Computed values

## rhombohedral Ba2 Se1 Te1 (R$\bar{3}$m), (21$\bar{3}$4) facet, top layer Ba2 Se1 Te1, then Ba2 Se1 Te1, from the bulk band edges
r²SCAN+rVV10 results
ionization potential: 4.49 eV

## perovskite BaZrS$_{3}$, (001) facet, top layer 2 S, then S, from the bulk band edges
r²SCAN+rVV10 results
ionization potential: 6.28 eV

## monoclinic Mn1 S6 Te2 (C2/m), (10$\bar{1}$) facet, top layer a half layer of S, then a half layer of Te, a half layer of S, a half layer of Mn, a half layer of S, a half layer of Te, a half layer of S and S, from the bulk band edges
r²SCAN+rVV10 results
ionization potential: 5.25 eV

## calcite CaCO3 (R-3c), (10-14) surface, ending in O over CaCO, from the bulk band edges
r²SCAN results
ionization potential: 6.53 eV

## orthorhombic sodium cadmium vanadium oxide (NaCdVO$_{4}$) (Cmcm), (110) facet, top layer a half layer of Cd, then O, from the bulk band edges
HSE06 results
ionization potential: 7.16 eV

## Ca2CoWO6 (P21/c), (001) surface, ending in half a plane of Ca2O2 over 2 O, from the bulk band edges
HSE06 results
ionization potential: 4.37 eV

## tetragonal Be1 P2 Si1 (I$\bar{4}$2d), (001) facet, top layer a half layer of P, then BeSi, from the bulk band edges
HSE06 results
ionization potential: 6.34 eV

## γ-Li$_{3}$PO$_{4}$, (310) facet, top layer 2 Li (out of Li$_{6}$P$_{2}$O$_{4}$), then O, O, Li$_{4}$P$_{2}$O$_{4}$ (out of Li$_{6}$P$_{2}$O$_{4}$) and O, from the bulk band edges
HSE06 results
ionization potential: 7.24 eV

## MnW2Se2S4 (Pc), (100) surface, ending in Se over Mn, from the bulk band edges
HSE06 results
ionization potential: 4.94 eV

## Sr2C3 (Fdd2), (010) surface, ending in Sr over C, from the bulk band edges
HSE06 results
ionization potential: 2.38 eV

## CuInSeS (I212121), (011) surface, ending in Cu over S, from the bulk band edges
r²SCAN results
ionization potential: 5.19 eV

## HfTi2Ni4Sb4 (I-42m), (001) surface, ending in half a plane of Ni over Sb, from the bulk band edges
HSE06 results
ionization potential: 4.54 eV

## trigonal Fe1 O6 Pt1 Sb1 (P$\bar{3}$1c), (0001) facet, top layer a half layer of Fe, then 3 O, from the bulk band edges
HSE06 results
ionization potential: 9.21 eV

## orthorhombic barium scandium gallium oxide (Ba$_{2}$ScGaO$_{5}$) (Imma), (011) facet, top layer a half layer of Sc, then O, from the bulk band edges
HSE06 results
ionization potential: 4.31 eV

## cubic CdS (F$\bar{4}$3m), (110) facet, top layer CdS, then CdS, from the bulk band edges
r²SCAN results
ionization potential: 6.26 eV
experiment: CdS (phase not stated): ionisation energy 6.7 eV (single crystal, (110) face, 1x1 surface)

## monoclinic calcium molybdenum oxide (Ca$_{3}$Mo$_{2}$O$_{7}$) (Cc), (110) facet, top layer O (out of CaO), then Ca (out of CaO) and MoO$_{3}$, from the bulk band edges
HSE06 results
ionization potential: 3.91 eV

## orthorhombic barium vanadium nitride (Ba$_{2}$VN$_{3}$) (Cmce), (021) facet, top layer Ba, then N, Ba, N, V, N and BaN$_{2}$, from the bulk band edges
r²SCAN results
ionization potential: 2.22 eV

## tetragonal silver bismuth fluoride (AgBiF$_{4}$) (I4$_{1}$/amd), (112) facet, top layer F, then F and AgBi, from the bulk band edges
HSE06 results
ionization potential: 7.58 eV

## cubic gallium aluminum antimonide (Ga$_{3}$AlSb$_{4}$) (P$\bar{4}$3m), (210) facet, top layer a half layer of Sb, then GaAl, from the bulk band edges
HSE06 results
ionization potential: 4.74 eV

## cubic vanadium ruthenium arsenide (VRuAs) (F$\bar{4}$3m), (110) facet, top layer VRuAs, then VRuAs, from the bulk band edges
r²SCAN results
ionization potential: 4.39 eV

## kyanite-type Al$_{2}$GeO$_{5}$ (P$\bar{1}$), (001) facet, top layer 2 O, then Al, from the bulk band edges
HSE06 results
ionization potential: 8.97 eV

## wurtzite-stannite Cu$_{2}$MgSiS$_{4}$, (110) facet, top layer MgS, then CuS, from the bulk band edges
HSE06 results
ionization potential: 5.75 eV

## monoclinic Cl6 Hg3 S2 Zr1 (P2$_{1}$/c), (001) facet, top layer Hg, then SCl, from the bulk band edges
r²SCAN+rVV10 results
ionization potential: 7.22 eV

## monoclinic magnesium nickel tantalum oxide (Mg$_{2}$NiTa$_{2}$O$_{8}$) (C2/c), (001) facet, top layer a half layer of O, then O, a half layer of O and O, from the bulk band edges
r²SCAN+U results
ionization potential: 7.18 eV

## meyerhofferite (CaB$_{3}$O$_{3}$(OH)$_{5}$·H$_{2}$O), (212) facet, top layer H, then OH (out of BO$_{3}$H$_{3}$), CaOH$_{2}$ (out of CaBO$_{3}$H$_{2}$), a half layer of O, H, a half layer of O, BO$_{2}$ (out of CaBO$_{3}$H$_{2}$), BO, BO$_{3}$H$_{3}$, 2 H, BO$_{2}$H$_{2}$ (out of BO$_{3}$H$_{3}$), BO, CaBO$_{3}$H$_{2}$, 2 O and H, from the bulk band edges
r²SCAN+rVV10 results
ionization potential: 6.21 eV

## monoclinic Ge1 K4 P4 S12 (C2/c), (001) facet, top layer KS, then 2 S, from the bulk band edges
HSE06 results
ionization potential: 6.05 eV

## monoclinic Se2 Te1 Zn3 (Cc), (33$\bar{1}$) facet, top layer Zn$_{2}$TeSe$_{2}$, then Zn, from the bulk band edges
r²SCAN+rVV10 results
ionization potential: 5.66 eV

## trigonal cesium technetium fluoride (Cs$_{2}$TcF$_{6}$) (P$\bar{3}$m1), (10$\bar{1}$0) facet, top layer Cs, then F, from the bulk band edges
HSE06 results
ionization potential: 6.16 eV

## tetragonal niobium vanadium oxide (NbV$_{3}$O$_{10}$) (P$\bar{4}$m2), (001) facet, top layer 2 O, then 3 O, from the bulk band edges
HSE06 results
ionization potential: 8.39 eV

## cubic calcium indium oxide (CaIn$_{2}$O$_{4}$) (Fd$\bar{3}$m), (100) facet, top layer a half layer of Ca, then 2 O, from the bulk band edges
HSE06 results
ionization potential: 6.53 eV

## tetragonal As2 Ca2 O1 Sr2 (I4/mmm), (116) facet, top layer a half layer of Ca, then As, from the bulk band edges
HSE06 results
ionization potential: 3.40 eV

## orthorhombic F1 I1 O2 (P2$_{1}$2$_{1}$2$_{1}$), (100) facet, top layer F, then I and O, from the bulk band edges
r²SCAN+rVV10 results
ionization potential: 7.17 eV